Computed values

Ni2Si3 (space group Pnma); DFT (r2SCAN); E_form -0.22 eV atom⁻¹
AgCuTiTe3 (space group C2/m); hybrid DFT (HSE06); V/N 25.1 Å^3/atom
LiMnTiO4 (space group P4_322); r2SCAN+U; rigidity modulus 67 GPa; Young modulus 171 GPa
NaAg8Al4 (space group I4/mmm); r2SCAN+rVV10; B0 93 GPa
Sr8HgBi5 (space group I-4); DFT (LDA); V/N 34.6 Å^3/atom
ScZrAu4 (space group P4/mmm); DFT (r2SCAN); magnetic moment per atom 0.00 μB/atom
MnZr15O32 (space group P1); DFT (r2SCAN); lowest optical phonon frequency ω_opt(Γ) 96 1/cm
RaNbO2N (space group P4/mmm), (210) surface; r2SCAN+rVV10 (remark: perhaps lowered by a distortion); γ_surf 1.11 J/m2
Ba3ZnO4 (space group Pnma); DFT (r2SCAN); calculated density 6.31 g/cm^3; E_hull (compound itself excluded from the hull) 86 meV/atom; cohesive energy 4.80 eV atom⁻¹
Co12Ga3Ge (space group R-3m); DFT (r2SCAN); E_form -0.07 eV atom⁻¹
PbGeTeO6 (space group P312); r2SCAN+rVV10; B0 120 GPa
Nb2Se2S (space group P2_1/m); DFT (r2SCAN); B0 78 GPa
MgZn4S5 (space group Cmc2_1); DFT (r2SCAN); E_form -1.11 eV atom⁻¹
ZrAl2Ge (space group I-4m2); DFT (r2SCAN); V/N 17.1 Å^3/atom
Ta3W (space group Immm), isolated Cu solute atom; DFT (r2SCAN); binding energy of the copper–vacancy complex 0.42 eV
Y3Cu11 (space group Immm); DFT (r2SCAN); calculated density 7.41 g/cm^3; E_hull (compound itself excluded from the hull) 29 meV/atom; cohesive energy 4.12 eV atom⁻¹; density of states at the Fermi energy 0.49 per eV per atom
beta-Si3N4 (space group P6_3/m); hybrid DFT (HSE06); calculated minimum direct energy gap 6.03 eV; calculated density 3.21 g/cm^3; E_hull (compound itself excluded from the hull) -511 meV/atom; vs experiment: density 3.21 g/cm³ (ceramic, 298 K, hot-pressed with 1% MgO, buoyancy); Si3N4 (c (cubic), Fd-3m): band gap 4.8 eV
Zn15PbGe16As8P24 (space group P1), (112) slab; DFT (r2SCAN); γ_surf 0.76 J/m2
LiSrYS3 (space group C2/m); DFT (r2SCAN); rigidity modulus 37 GPa; Young modulus 92 GPa
Zr3Al2N (space group P4_132), neutral N vacancy (V_{N}); DFT (r2SCAN); vacancy-induced Δμ_tot -0.16 μB
CdZn4Te5 (space group P3m1), Sb on Te's site; r2SCAN+rVV10, against HSE06's band edges; deepest defect level measured from the nearest band edge 0.74 eV; acceptor level position above Ev 0.74 eV
AsN9 (space group P2_1/c); DFT (r2SCAN); rigidity modulus 6 GPa; Young modulus 14 GPa
Ag2BeGeTe4 (space group I-4); r2SCAN+rVV10; B0 51 GPa
Sr4PI5 (space group C2/m), (20-1) surface; DFT (r2SCAN); γ_surf 0.19 J/m2